Calculated properties

ωB97X-D3(BJ) predicts that gaseous BCl(NEt2)⁺ (singlet, cation of: chloro(diethylamido)boron) has a B-Cl internuclear distance of 1.638 angstrom, a B-N internuclear distance of 1.321 angstrom and a Cl–B–N valence angle of 180 degrees.

ωB97X-D3(BJ) gives gaseous BCl(OH)⁺ (singlet, cation of: chloro(hydroxo)boron) a B-Cl internuclear distance of 1.622 angstrom, a B-O internuclear distance of 1.247 angstrom and a Cl–B–O valence angle of 176 degrees.